Task: estimate the DFT-r2SCAN result for Ti3MnAl3Ge2 (space group P-62m).
Answer: mean Bader basin volume (Ti) 11.6 Å³, mean Bader basin volume (Mn) 25.8 Å³, mean Bader basin volume (Al) 8.7 Å³ and mean Bader basin volume (Ge) 26.3 Å³

Task: estimate the DFT-r2SCAN result for Al2(HPO3)3 (space group P63/m).
Answer: mean Bader basin volume (Al) 3.2 Å³, mean Bader basin volume (H) 10.7 Å³, mean Bader basin volume (P) 3.5 Å³ and mean Bader basin volume (O) 15.4 Å³

Q: What does DFT-r2SCAN give for Mg8RuPd2 (space group Immm)?
A: The mean Bader basin volume (Mg) is 7.1 Å³, the mean Bader basin volume (Ru) is 54.4 Å³ and the mean Bader basin volume (Pd) is 43.9 Å³.

Q: What does DFT-r2SCAN give for Hf3Ge (space group I-4)?
A: The mean Bader basin volume (Hf) is 19.0 Å³ and the mean Bader basin volume (Ge) is 24.4 Å³.

Task: estimate the DFT-r2SCAN result for Zr5FeRu4 (space group P4/mmm).
Answer: mean Bader basin volume (Zr) 13.3 Å³, mean Bader basin volume (Fe) 18.1 Å³ and mean Bader basin volume (Ru) 21.6 Å³

Q: What does DFT-r2SCAN give for ZrRh2Zn (space group Fm-3m)?
A: The mean Bader basin volume (Zr) is 12.2 Å³, the mean Bader basin volume (Rh) is 18.5 Å³ and the mean Bader basin volume (Zn) is 12.2 Å³.

Q: What does r²SCAN+rVV10 give for C9H10ClN3O (space group P-1)?
A: The mean Bader basin volume (C) is 8.2 Å³, the mean Bader basin volume (H) is 5.8 Å³, the mean Bader basin volume (O) is 17.9 Å³, the mean Bader basin volume (N) is 13.1 Å³ and the mean Bader basin volume (Cl) is 28.6 Å³.

Task: estimate the DFT-r2SCAN result for V3W (space group P4/mmm).
Answer: mean Bader basin volume (V) 11.8 Å³ and mean Bader basin volume (W) 20.4 Å³

Task: estimate the r²SCAN+rVV10 result for Rb3Tl2AgBr6 (space group C2/m).
Answer: mean Bader basin volume (Rb) 29.0 Å³, mean Bader basin volume (Tl) 33.0 Å³, mean Bader basin volume (Ag) 22.2 Å³ and mean Bader basin volume (Br) 41.0 Å³

Q: What does r²SCAN+rVV10 give for Rb2CaThTe4 (space group P2/m)?
A: The mean Bader basin volume (Rb) is 30.0 Å³, the mean Bader basin volume (Ca) is 15.1 Å³, the mean Bader basin volume (Th) is 24.3 Å³ and the mean Bader basin volume (Te) is 52.7 Å³.

Q: What does DFT-r2SCAN give for Ba6Sn2N (space group P21/c)?
A: The mean Bader basin volume (Ba) is 33.4 Å³, the mean Bader basin volume (Sn) is 64.4 Å³ and the mean Bader basin volume (N) is 18.8 Å³.

Q: What does DFT-r2SCAN give for CaZrPt2Ga2 (space group P-3m1)?
A: The mean Bader basin volume (Ca) is 14.0 Å³, the mean Bader basin volume (Zr) is 13.3 Å³, the mean Bader basin volume (Pt) is 27.6 Å³ and the mean Bader basin volume (Ga) is 17.2 Å³.